Computed values

ZrNbAlC (space group P-3m1), Sn atom occupying an Al lattice site, 1/8 substitution by LDA (remark: doubtful: it includes the strain energy of another functional's geometry) → substitutional energy -0.57 eV
AgIn<sub>5</sub>S<sub>4</sub>Se<sub>4</sub> (space group P-42m), N atom occupying a Se lattice site, 1/8 substitution by HSE06 (remark: doubtful: it includes the strain energy of another functional's geometry) → substitutional energy 3.45 eV
pyrite-type PbO<sub>2</sub>, Al atom occupying a Pb lattice site, 1/16 substitution by vdW-DF-cx (remark: doubtful: it includes the strain energy of another functional's geometry) → substitutional energy -3.84 eV
La<sub>2</sub>TiRh<sub>4</sub>Si<sub>3</sub> (space group C222), Pb atom occupying a Si lattice site (4-fold site), 1/9 substitution by r2SCAN+SOC (remark: doubtful: it includes the strain energy of another functional's geometry) → substitutional energy 1.43 eV
RuPdGeSi (space group Pmn2<sub>1</sub>), Zn atom occupying a Si lattice site, 1/8 substitution by PBEsol → substitutional energy 1.59 eV
WAl12 (space group Im-3), Ir substituting for W, 1 in 4 by rev-vdW-DF2 (remark: doubtful: it includes the strain energy of another functional's geometry) → substitutional energy -1.54 eV
Ru<sub>3</sub>Ni (space group P-6m2), Cu atom occupying a Ni lattice site, 1/9 substitution by r2SCAN → substitutional energy 0.14 eV
CaV<sub>2</sub>O<sub>5</sub> (space group Pmmn), Sc atom occupying a vanadium lattice site, 1/8 substitution by BEEF-vdW (remark: doubtful: it includes the strain energy of another functional's geometry) → substitutional energy -2.14 eV
RhTe<sub>6</sub>I<sub>3</sub> (space group R-3c), Ru atom occupying a Rh lattice site, 1/4 substitution by r2SCAN+rVV10 → substitutional energy 1.24 eV
Ba<sub>2</sub>MgP<sub>2</sub> (space group Ibam), O atom occupying a P lattice site, 1/12 substitution by mBEEF (remark: doubtful: it includes the strain energy of another functional's geometry) → substitutional energy -1.04 eV
Y2V2O7 (space group C2/m), Cl substituting for O (site 3 of 3), 1 in 21 by r2SCAN+D3(BJ)-ATM (remark: doubtful: the cells may differ in a second way, such as a distortion that only some of them made, so their differences needn't come from the stated change) → substitutional energy 2.29 eV
delafossite CuAlO<sub>2</sub> (space group R-3m), Pd atom occupying an Al lattice site, 1/13 substitution by vdW-DF2 (remark: doubtful: it includes the strain energy of another functional's geometry) → substitutional energy 7.57 eV
CuGaCl<sub>2</sub>I<sub>2</sub> (space group P1), Te atom occupying a Cl lattice site (site 1 of 2), 1/12 substitution by PBEsol → substitutional energy 1.98 eV
PdCo3SiGe3 (space group Cm), Cu substituting for Pd, 1 in 4 by r2SCAN+SOC (remark: doubtful: it includes the strain energy of another functional's geometry) → substitutional energy 0.78 eV
BeCdGe<sub>2</sub>P<sub>4</sub> (space group I-4), Hg atom occupying a Cd lattice site, 1/5 substitution by LDA (remark: doubtful: it includes the strain energy of another functional's geometry) → substitutional energy 0.29 eV
c-Hf<sub>3</sub>N<sub>4</sub>, Li atom occupying a Hf lattice site, 1/12 substitution by BEEF-vdW (remark: doubtful) → substitutional energy 5.68 eV